{"compound": "adsorbate-free Mo(110)", "system": "surface Mo atom (bonded to 2 H and 10 Mo; level with the adsorbate-free surface's top heavy atom) beside the adsorbed product of the step H2 → H* + H* (H2 dissociates at a bond to H), coverage 0.89 per nm²", "method": "PBEsol ΔSCF on r2SCAN+rVV10 geometries", "remark": "the product may have lower forms", "Mo 3d5/2 binding energy (referenced to the Fermi level, calibrated to one measured line) [eV]": 227.77, "binding energy offset of the molybdenum 3d5/2 photoemission peak from the substrate's own peak [eV]": -0.12}